Computed values

compound; symmetry; method; result
TiZr2NbSi4; Pmm2, no. 25; PBE; "density 5.416 g/cm³; mean distance to the nearest neighbour 2.642 Å; lattice constant a 3.759 Å; lattice constant b 7.612 Å; lattice constant c 4.667 Å; mean distance from the Nb site to its 12 nearest neighbours 2.853 Å"
AuInSeTe; R3m; PBE+D3(BJ)+SOC; density of states within about 0.2 eV of the Fermi level 0.149 states/eV per atom
CuAu-type In0.5Ga0.5P; -; PBEsol; volume 23 Å³ per atom
GaAl2P2As; P3m1; MACE-MPA-0 (machine-learned potential); formation energy -0.5 eV per atom